Compound  Case  Theory  Remark  Activation energy of the vacancy hop relative to Cu's own (barrier difference less binding) [eV]
Y on Cu's site in amorphous Cu50Ta50  mean over sites  RPBE on r2SCAN geometries  the same calculation in r2SCAN missed its lab check; a learned potential made the glass; only 1 site gave a value; sites were chosen for an easy hop of the host's atom  -0.59